With rev-vdW-DF2, we obtain for the reaction Rh(MeCp)(chd)(g) + 1/2 chd(g) → Rh(s) + 5/2 C6H6(g) + 2 H2(g) (chd: 1,3-cyclohexadiene) (remark: this method missed its lab check, putting depositions too far uphill) an electronic reaction energy of -0.45 eV, a reaction free energy with each gas at 1 bar (200 °C) of -2.69 eV, a reaction free energy with each gas at 1 bar (300 °C) of -3.07 eV and a reaction free energy with each gas at 1 bar (400 °C) of -3.45 eV.
With HSE06 on r2SCAN geometries, we obtain for an O atom (bonded to 1 In and 3 Ga at 2.01 to 2.18 Å) in non-crystalline In–Ga–Zn oxide with [In]:[Ga]:[Zn] = 2:3:1 (defect-free, quenched sample 1) (remark: such values missed their lab check; a learned potential made the glass) a quadrupole coupling C_Q of ¹⁷O of -2.80 MHz.
Calculations on the aqueous [WO(OH)2(H2O)3]²⁺ ion (distorted octahedral, singlet) with B3LYP-D4/C-PCM with no outer waters yield a O-H bond length of the most positive H of 0.976 Å, a zero-point energy of 276.8 kJ/mol and a coordination number of W of 6.
With HSE06 on r2SCAN geometries, we obtain for P63mc ZnO containing 1.2×10²¹ cm⁻³ of Nb_Zn substitutional defects (2.78% of Zn sites) (periodic array of neutral dopants, at the undoped r2SCAN lattice, site symmetry m, no spin-orbit coupling) (remark: this method missed its lab check; another form is close in energy, and other methods may prefer it) a Fermi level above the valence band edge of 3.626 eV, a rise of the absorption edge of 1.240 eV, an optical effective mass of the electrons of 0.443 m_e and a unscreened plasma energy of 1.91 eV.
Calculations on AlHI2(ads) → AlI2(ads) + H(ads) on CoAl(110) with mixed Al/Co termination with harmonic transition-state theory on RPBE//rev-vdW-DF2 (remark: only an estimate, as no saddle converged) yield a log10 of the reaction probability per collision from the gas (300 °C) of 0.0.
Calculations on the gas-phase dissociative ionization e⁻ + GeCpMe3 → GeCpMe2 + CH3⁺ + 2 e⁻ with B2GP-PLYP-D3(BJ)//ωB97X-D3(BJ) (remark: not checked against measurements) yield a thermochemical threshold energy at 0 K of 13.14 eV.
With harmonic transition-state theory on RPBE//rev-vdW-DF2, we obtain for the SiHN(CH3)2* → N(CH3)2* + SiH* reaction on silicon-terminated IrSi(011) (axes b < a < c) a log10 of the forward rate constant in s⁻¹ (200 °C) of 7.8, a log10 of the forward rate constant in s⁻¹ (300 °C) of 8.9, a log10 of the forward rate constant in s⁻¹ (400 °C) of 9.6 and a log10 of the backward rate constant in s⁻¹ (300 °C, per site at unit coverages) of 9.7.
With r²SCAN, we obtain for an O atom (neighbours Zn at 1.98 Å (which has 4 O), In at 2.10 Å (5 O), Zn at 2.12 Å (5 O), In at 2.26 Å (6 O); 3.82 Å from the defect) at interstitial H (charge -1; as H on metal; nearest metals In at 1.8 Å, In at 2.0 Å, In at 2.4 Å, In at 3.2 Å and In at 3.6 Å) in amorphous In-Ga-Zn oxide (In:Ga:Zn = 4:1:1) (remark: not checked against measurements; a learned potential made the glass; the structure isn't a minimum in HSE06; usually not the lowest form at this charge; includes a lasting rearrangement of the glass; without the cell's charged background, about 0.2 eV higher per unit of positive charge; with the core hole its sign may differ) an initial-state O 1s binding-energy shift (relative to its element's mean in the defect-free film) of -0.19 eV and an initial-state O 1s binding-energy shift (relative to the same atom without the defect) of -0.35 eV.
With CCSD(T)//ωB97X-D3(BJ), we obtain for the SnFI + I⁻ channel of DEA to gaseous SnFI2 (remark: not checked against measurements) a thermochemical threshold energy at 0 K of -2.19 eV.
With harmonic transition-state theory on RPBE//rev-vdW-DF2, we obtain for the ALD surface step MoOCl4* + B* → MoOCl3* + BCl* on Mo(110) with 23.2 nm⁻² of preadsorbed B (1.12 nm² cell) (remark: an adsorbed state may be short-lived; the barrier may be too high, as the path starts above the reactants' lowest state; DFT didn't follow the whole path) a log10 of the forward rate constant in s⁻¹ (200 °C, per site at unit coverages) of -4.4, a log10 of the forward rate constant in s⁻¹ (300 °C, per site at unit coverages) of -1.6 and a log10 of the forward rate constant in s⁻¹ (400 °C, per site at unit coverages) of 0.3.
With HSE06, we obtain for substitutional N on the O site in amorphous Ga-Zn-O (Ga:Zn = 5:1) (at an O site originally bonded to Ga at 1.87 Å, Ga at 1.93 Å, Ga at 1.95 Å) (remark: a learned potential made the glass; not checked against measurements, and a related check on crystals missed; one site in one model) a reaction energy of filling the O vacancy (negative if favourable) (from ½N2, charge 0 when empty and -1 when filled, Fermi level at the conduction band minimum) of -0.85 eV and a reaction energy of filling the O vacancy (negative if favourable) (from ½N2, charge +2 when empty and -1 when filled, Fermi level at the conduction band minimum) of -1.63 eV.
With scalar-relativistic r2SCAN, we obtain for a free pair of neutral aluminum and iron atoms (lowest electronic state found, the interaction energy over the bare nuclei's repulsion) (remark: not checked against measurements) a screening function (1.6 Å apart) of 0.000944, a screening function (1.8 Å apart) of 5.87e-05, a screening function (2 Å apart) of -0.000486 and a screening function (2.2 Å apart) of -0.000826.